compound; case; theory; remark; segregation energy L6 → L2 (4-fold), negative = favourable [eV]; E_seg, 6th → 2nd atomic layer (3-fold site), negative if favorable [eV]; segregation energy from the sixth to the fourth atomic layer, negative if favourable [eV]
clean (111)A surface of GaAs with 2×2 reconstruction; neutral Sb atom on As's site, 1.66 nm² cell; r2SCAN+rVV10; this method missed its lab check; -0.18; -0.22; -0.06